[r2SCAN+rVV10] one Ag atom on free-standing pristine monolayer h-BN, at 4% biaxial tension, where it lands (remark: this method missed its lab check): distance from the sheet's mid-plane = 2.64 Å
[r2SCAN+rVV10] 1T-HfS2 monolayer, free-standing, with adjacent upper-face and lower-face S vacancies at minimum separation and one Mg atom, adsorbed state, relaxed (remark: this method missed its lab check): distance from the sheet's mid-plane = 2.06 Å